Formula & Symmetry & Case & Functional & Result \\
\hline
(110)-oriented Ni$_{5}$Fe$_{4}$Mn surface & P4/m & d$_{slab}$ = 11.7 Å & PBEsol & density of states within about 0.2 eV of the Fermi level 0.951 states/eV per atom; spin polarisation near the Fermi level -23.82 %; largest spin moment on one atom 3.095 μB \\
(010)-oriented Ag$_{3}$Pt surface & C2/m & d$_{slab}$ = 7.1 Å & r²SCAN+SOC & density of states within about 0.2 eV of the Fermi level 0.286 states/eV per atom \\